Compound & Symmetry & Case & Method & Hill-averaged shear modulus GH [GPa] & Polycrystalline Young's modulus (Hill) [GPa] & Elastic stiffness coefficient c11 [GPa] & Elastic stiffness coefficient c12 [GPa] & Elastic stiffness coefficient c13 [GPa] \\
\hline
ordered AlP0.5As0.5 & P3m1 & (0001) in-plane biaxial strain of +1.2% & DFT (PBEsol) & 40.89 & 103.5 & 132.4 & 49.14 & 36.49 \\